compound & space group & functional & compression modulus [GPa] \\
\hline
TlMgZnBO$_3$Br$_2$ & R3, no. 146 & GGA-PBEsol & 36 \\
Sb2GaN2As & P3m1 & HSE & 83 \\
NbV2Al & I4/mmm & PET-OMat-S (machine-learned potential) & 149 \\
TaRuCoAl & P4mm, no. 99 & GGA-PBEsol & 224 \\